DFT results

With DFT (r2SCAN), we obtain for monoclinic KO₂ (potassium superoxide) [C2/c] an electron mass (along b) of 9.3 m_e.

Calculations on cubic TbNi₄Cd [F4̄3m] with DFT (r2SCAN) yield a bulk modulus of 146 GPa.

Calculations on TlPuWO6 [Imma] with r2SCAN+U yield a mean Bader basin volume (Tl) of 35.6 Å³, a mean Bader basin volume (Pu) of 14.7 Å³, a mean Bader basin volume (W) of 8.5 Å³ and a mean Bader basin volume (O) of 15.5 Å³.

With DFT (r2SCAN), we obtain for monoclinic Cu₂HgSiTeS₃ [Cm] a distance to the next valence band of 0.00 eV.

With DFT (r2SCAN), we obtain for rhombohedral Na₄Pu₃HfS₈ [R3̄m] an electrons per atom (filled shells, Pu 6d) of 2.0, an electrons per atom (filled shells, Pu 5f) of 5.4, a band centre from the Fermi level (filled shells, Pu 5f) of -1.00 eV, an electrons per atom (filled shells, Hf 5d) of 2.5, an electrons per atom (filled shells, S 3p) of 4.7 and a band centre from the Fermi level (filled shells, S 3p) of -4.01 eV.

With r2SCAN+rVV10, we obtain for monoclinic PuSn₂F₈ [C2/m] a magnetic moment of 0.4 μB/atom.

With r2SCAN+U, we obtain for rhombohedral MgNiMn₃O₈ [R3̄m] an effective density of valence states at 300 K of 2e+20 per cm³, a distance to the next valence band of its spin of 0.44 eV and a distance to the valence top of the other spin of 0.29 eV.

With DFT (r2SCAN), we obtain for IrPtGe2 [Pmc21] a reflectance (450 nm) of 49 %, a reflectance (550 nm) of 49 %, a reflectance (633 nm) of 48 % and a reflectance (650 nm) of 48 %.